Simulation summary

When the (101̄0) surface of Sc₃FeGa₃Sn₂ in P6̄2m, #189 (d_slab = 12.0 Å) is calculated with HSE06, the DOS within ~0.2 eV of E_F is 0.362 states/eV per atom.

We ran HSE06 on the (010) surface of Au₃In₂Sb in Cmcm, #63 (d_slab = 7.4 Å) (remark: doubtful) and found that its DOS within ~0.2 eV of E_F is 0.391 states/eV per atom.

When the (101) surface of PtTe in P4₂/mmc, #131 (d_slab = 6.8 Å) is calculated with HISS, the DOS within ~0.2 eV of E_F is 0.488 states/eV per atom.

When the (110) surface of Rh₂CoSe₆ in C2/m, #12 (d_slab = 3.6 Å) is calculated with HSE06, the DOS within ~0.2 eV of E_F is 0.263 states/eV per atom, the spin polarization P close to the Fermi level is -1.85 % and the maximum local spin moment is 1.262 μB.

We ran r²SCAN on the (010) surface of ZrTiPt₂Si₂ in Pmc2₁, #26 (d_slab = 14.9 Å) and found that its DOS within ~0.2 eV of E_F is 0.540 states/eV per atom.

We ran r2SCAN+rVV10 on the (100) surface of MgCu5 in C2/m (11.6 Å film) and found that its DOS within ~0.2 eV of E_F is 0.343 states/eV per atom.

When the (112̄0) surface of BaYPd₂Ga₂ in P3̄m1, #164 (d_slab = 6.8 Å) is calculated with r²SCAN, the DOS within ~0.2 eV of E_F is 0.873 states/eV per atom.

When a 2D sheet of α-ruthenium(III) iodide in R3̄, #148 (3-layer slab) is calculated with LDA, the DOS within ~0.2 eV of E_F is 1.119 states/eV per atom.

We ran PBEsol on the (010) surface of Zr₃Ni₂Si₄ in C2/m, #12 (d_slab = 7.8 Å) and found that its DOS within ~0.2 eV of E_F is 0.509 states/eV per atom.

We ran PBEsol on a (110) film of La5CS4 (about 13 Å thick ({210} on the underlying cubic axes), with Ce for the outermost La) and found that its DOS within ~0.2 eV of E_F is 1.240 states/eV per atom, its spin polarization P close to the Fermi level is 63.16 % and its maximum local spin moment is 0.727 μB.

We ran r²SCAN on the (110) surface of V₃PtN in C2/m, #12 (d_slab = 10.6 Å) and found that its DOS within ~0.2 eV of E_F is 0.795 states/eV per atom.

We ran WC on the (110) surface of TaMn2Ge in Fm-3m (6.2 Å film) and found that its DOS within ~0.2 eV of E_F is 0.875 states/eV per atom, its spin polarization P close to the Fermi level is -21.74 % and its maximum local spin moment is 3.125 μB.

When the (100) surface of CaIr₂SiGe in I4mm, #107 (d_slab = 6.2 Å) is calculated with v2-sregTM, the DOS within ~0.2 eV of E_F is 0.610 states/eV per atom.

When RhCu₄Al₅ in P4/m, #83 is calculated with HSE06, the DOS within ~0.2 eV of E_F is 0.198 states/eV per atom.

We ran r2SCAN+rVV10 on the (100) surface of NbCoP in Pnma, #62 (d_slab = 12.1 Å) and found that its DOS within ~0.2 eV of E_F is 0.827 states/eV per atom.

When fcc nickel is calculated with r²SCAN, the DOS within ~0.2 eV of E_F is 1.290 states/eV per atom, the mean Fermi speed is 3.403 10⁵ m/s, the spin polarization P close to the Fermi level is -78.05 % and the maximum local spin moment is 0.734 μB. Measurements on Ni (Fm-3m) find an ordered moment of 0.6 μB (fcc, for Ni, 0 K, neutron diffraction).

When the (001) surface of TiNiAs in Pnma (10.6 Å film) is calculated with MS1, the DOS within ~0.2 eV of E_F is 0.894 states/eV per atom.

When the (112̄0) surface of BaSr₂Ca₄ in P3m1, #156 (d_slab = 4.0 Å) is calculated with AM05 (remark: doubtful), the DOS within ~0.2 eV of E_F is 0.682 states/eV per atom.

When the (112̄0) surface of ZrNiAuAl in P3̄m1, #164 (d_slab = 10.6 Å) is calculated with r²SCAN, the DOS within ~0.2 eV of E_F is 0.574 states/eV per atom.

We ran r²SCAN on Sc5Bi in Cmmm and found that its DOS within ~0.2 eV of E_F is 1.529 states/eV per atom.

We ran r2SCAN+D3(BJ) on the (100) surface of Hf₂Ti₄In₃ in C2/m, #12 (d_slab = 6.9 Å) and found that its DOS within ~0.2 eV of E_F is 1.006 states/eV per atom.

We ran PBEsol on a (100) film of BaAg2Ge2 (about 9 Å thick) (remark: doubtful) and found that its DOS within ~0.2 eV of E_F is 0.432 states/eV per atom.

When the (010) surface of PdTeSe in P21/m (7.8 Å film) is calculated with HSE12s, the DOS within ~0.2 eV of E_F is 0.449 states/eV per atom.

When the (001) surface of TaVSi in Pnma, #62 (d_slab = 11.8 Å) is calculated with r²SCAN, the DOS within ~0.2 eV of E_F is 0.578 states/eV per atom.